DFT results

| compound | space group | case | functional | strain-induced change in total energy [meV per atom] | uniaxial stress (tension positive) [GPa] |
|---|---|---|---|---|---|
| orthorhombic GeSi$_2$O$_6$ | #21 | ε_[001] = +3%, uniaxial | rigid-ion Morse (force field) | 3.776 | 2.833 |